First-principles data

Within ωB97M(2)//PBE0-D3(BJ), the gas-phase reaction SiH2Et2 → SiHEt2 + H is found to have a bond dissociation enthalpy at 298 K of 392.6 kJ/mol.
the gas-phase reaction SiH3Cl → SiH2Cl + H was studied in PBE0-D3(BJ), where its bond dissociation enthalpy at 298 K equals 363.7 kJ/mol and its entropy of reaction at 298 K and 1 bar equals 126 J/(mol K).
the gas-phase reaction Si(OMe)3(Me-amd) → Si(OMe)2(Me-amd) + OMe (Me-amd: N,N'-dimethylacetamidinato) was studied in CCSD(T)//PBE0-D3(BJ) (remark: not checked against measurements), where its bond dissociation enthalpy at 298 K equals 466.3 kJ/mol.
Within ωB97M-V//PBE0-D3(BJ), the gas-phase reaction HfCl3(OSiMe3) → HfCl3 + OSiMe3 (remark: not checked against measurements) is found to have a bond dissociation enthalpy at 298 K of 586.1 kJ/mol, a reaction Gibbs free energy at 298 K and 1 bar of 533 kJ/mol, a reaction Gibbs free energy at 500 K and 1 bar of 494 kJ/mol and a reaction Gibbs free energy at 700 K and 1 bar of 456 kJ/mol.
Within ωB97M(2)//PBE0-D3(BJ), the gas-phase reaction ZnMe(OtBu) → ZnMe + OtBu (remark: not checked against measurements) is found to have a bond dissociation enthalpy at 298 K of 383.5 kJ/mol.
Within ωB97M(2)//PBE0-D3(BJ), the gas-phase reaction RhF2 → RhF + F (remark: not checked against measurements; spin-orbit coupling is treated only roughly; the program warned about an electronic state) is found to have a bond dissociation enthalpy at 298 K of 432.5 kJ/mol.
Within ωB97M-V//PBE0-D3(BJ), the gas-phase reaction Mn(MeCp)2 → Mn(MeCp) + MeCp (remark: not checked against measurements; a ground state's spin is unsure) is found to have a bond dissociation enthalpy at 298 K of 301.9 kJ/mol, a reaction Gibbs free energy at 298 K and 1 bar of 231 kJ/mol, a reaction Gibbs free energy at 500 K and 1 bar of 183 kJ/mol and a reaction Gibbs free energy at 700 K and 1 bar of 134 kJ/mol.
Within ωB97M(2)//PBE0-D3(BJ), the gas-phase reaction WOF4(thf) → WOF4 + THF (thf: tetrahydrofuran) (remark: this method missed its lab check) is found to have a bond dissociation enthalpy at 298 K of 104.8 kJ/mol.
Within r2SCAN-D4//PBE0-D3(BJ), the gas-phase reaction BMe2Et → BMe2 + Et (remark: not checked against measurements) is found to have a bond dissociation enthalpy at 298 K of 381.4 kJ/mol.
the gas-phase reaction Ru(C6H6)(cod) → Ru(C6H6) + cod (cod: 1,5-cyclooctadiene) was studied in PBE0-D3(BJ) (remark: not checked against measurements), where its bond dissociation enthalpy at 298 K equals 353.0 kJ/mol and its entropy of reaction at 298 K and 1 bar equals 216 J/(mol K).
the gas-phase reaction ZrCl2 → ZrCl + Cl was studied in ωB97M-V//PBE0-D3(BJ) (remark: not checked against measurements; a ground state's spin is unsure; spin-orbit coupling is treated only roughly), where its bond dissociation enthalpy at 298 K equals 521.1 kJ/mol, its reaction Gibbs free energy at 298 K and 1 bar equals 489 kJ/mol, its reaction Gibbs free energy at 500 K and 1 bar equals 465 kJ/mol and its reaction Gibbs free energy at 700 K and 1 bar equals 441 kJ/mol.
Within CCSD(T)//PBE0-D3(BJ), the gas-phase reaction SiF3(OtBu) → SiF3 + OtBu (remark: not checked against measurements) is found to have a bond dissociation enthalpy at 298 K of 542.1 kJ/mol.
the gas-phase reaction MnI → Mn + I was studied in r2SCAN-D4//PBE0-D3(BJ), where its bond dissociation enthalpy at 298 K equals 269.2 kJ/mol.
Within r2SCAN-D4//PBE0-D3(BJ), the gas-phase reaction MgCpEt → MgCp + Et (remark: not checked against measurements) is found to have a bond dissociation enthalpy at 298 K of 210.8 kJ/mol.
the gas-phase reaction CI → C + I was studied in PBE0-D3(BJ), where its bond dissociation enthalpy at 298 K equals 282.2 kJ/mol and its entropy of reaction at 298 K and 1 bar equals 100 J/(mol K).
Within PBE0-D3(BJ), the gas-phase reaction Fe(cod)(CO)3 → Fe(cod)(CO)2 + CO (cod: 1,5-cyclooctadiene) (remark: this method missed its lab check) is found to have a bond dissociation enthalpy at 298 K of 120.5 kJ/mol and an entropy of reaction at 298 K and 1 bar of 171 J/(mol K).
Within ωB97M-V//PBE0-D3(BJ), the gas-phase reaction GaMe2(NEtMe) → GaMe(NEtMe) + Me (remark: not checked against measurements) is found to have a bond dissociation enthalpy at 298 K of 323.1 kJ/mol, a reaction Gibbs free energy at 298 K and 1 bar of 279 kJ/mol, a reaction Gibbs free energy at 500 K and 1 bar of 247 kJ/mol and a reaction Gibbs free energy at 700 K and 1 bar of 215 kJ/mol.
the gas-phase reaction Zn(SiCl3)Cl → ZnCl + SiCl3 was studied in ωB97M(2)//PBE0-D3(BJ), where its bond dissociation enthalpy at 298 K equals 300.7 kJ/mol.
Within PBE0-D3(BJ), the gas-phase reaction SbMe2(NH2) → SbMe2 + NH2 (remark: not checked against measurements) is found to have a bond dissociation enthalpy at 298 K of 267.6 kJ/mol and an entropy of reaction at 298 K and 1 bar of 150 J/(mol K).
Within ωB97M-V//PBE0-D3(BJ), the gas-phase reaction Zn(Me-amd)2 → Zn(Me-amd) + Me-amd (Me-amd: N,N'-dimethylacetamidinato) (remark: not checked against measurements; unsure, as CCSD(T) disagrees) is found to have a bond dissociation enthalpy at 298 K of 357.8 kJ/mol, a reaction Gibbs free energy at 298 K and 1 bar of 301 kJ/mol, a reaction Gibbs free energy at 500 K and 1 bar of 259 kJ/mol and a reaction Gibbs free energy at 700 K and 1 bar of 217 kJ/mol.
Within PBE0-D3(BJ), the gas-phase reaction Si(NCO)4 → Si(NCO)3 + NCO (remark: not checked against measurements) is found to have a bond dissociation enthalpy at 298 K of 502.1 kJ/mol and an entropy of reaction at 298 K and 1 bar of 173 J/(mol K).
Within ωB97M(2)//PBE0-D3(BJ), the gas-phase reaction BMe2(OCH2CF3) → BMe2 + OCH2CF3 (remark: not checked against measurements) is found to have a bond dissociation enthalpy at 298 K of 581.5 kJ/mol.
Within PBE0-D3(BJ), the gas-phase reaction W(O)H4 → W(O)H3 + H (remark: not checked against measurements) is found to have a bond dissociation enthalpy at 298 K of 262.5 kJ/mol and an entropy of reaction at 298 K and 1 bar of 125 J/(mol K).
Within CCSD(T)//PBE0-D3(BJ), the gas-phase reaction WO2F2 → WOF2 + O (remark: not checked against measurements) is found to have a bond dissociation enthalpy at 298 K of 678.9 kJ/mol.
the gas-phase reaction MoI3 → MoI2 + I was studied in ωB97M-V//PBE0-D3(BJ), where its bond dissociation enthalpy at 298 K equals 229.1 kJ/mol, its reaction Gibbs free energy at 298 K and 1 bar equals 188 kJ/mol, its reaction Gibbs free energy at 500 K and 1 bar equals 158 kJ/mol and its reaction Gibbs free energy at 700 K and 1 bar equals 129 kJ/mol.
Within PBE0-D3(BJ), the gas-phase reaction BH2(OiPr) → BH(OiPr) + H (remark: not checked against measurements) is found to have a bond dissociation enthalpy at 298 K of 416.6 kJ/mol and an entropy of reaction at 298 K and 1 bar of 119 J/(mol K).
the gas-phase reaction GeH2Br2 → GeHBr2 + H was studied in CCSD(T)//PBE0-D3(BJ), where its bond dissociation enthalpy at 298 K equals 336.9 kJ/mol.
the gas-phase reaction Ag(hfac)(CNMe) → Ag(hfac) + CNMe (CNMe: methyl isocyanide, hfac: hexafluoroacetylacetonato) was studied in PBE0-D3(BJ) (remark: not checked against measurements), where its bond dissociation enthalpy at 298 K equals 150.6 kJ/mol and its entropy of reaction at 298 K and 1 bar equals 131 J/(mol K).
the gas-phase reaction AlH2(OEt) → AlH(OEt) + H was studied in r2SCAN-D4//PBE0-D3(BJ) (remark: not checked against measurements), where its bond dissociation enthalpy at 298 K equals 335.9 kJ/mol.
Within ωB97M(2)//PBE0-D3(BJ), the gas-phase reaction IrCp(CO)(NCMe) → IrCp(CO) + MeCN (NCMe: acetonitrile) (remark: not checked against measurements; a ground state's spin is unsure) is found to have a bond dissociation enthalpy at 298 K of 172.1 kJ/mol.
Within ωB97M-V//PBE0-D3(BJ), the gas-phase reaction Rh(MeCp)(cod) → Rh(MeCp) + cod (cod: 1,5-cyclooctadiene) (remark: not checked against measurements; unsure, as CCSD(T) disagrees) is found to have a bond dissociation enthalpy at 298 K of 338.6 kJ/mol, a reaction Gibbs free energy at 298 K and 1 bar of 272 kJ/mol, a reaction Gibbs free energy at 500 K and 1 bar of 225 kJ/mol and a reaction Gibbs free energy at 700 K and 1 bar of 180 kJ/mol.
Within CCSD(T)//PBE0-D3(BJ), the gas-phase reaction BH2(NHMe) → BH2 + NHMe (remark: not checked against measurements) is found to have a bond dissociation enthalpy at 298 K of 570.3 kJ/mol.